* Ba₂CuInO₃S (P4/nmm): DFT-r2SCAN median energy of the optical transitions 6.805 eV
* LaSm₃N₄ (Pm3̄m), uniaxially strained by -2.4% along [110]: DFT-r2SCAN calculated band gap 0.00 eV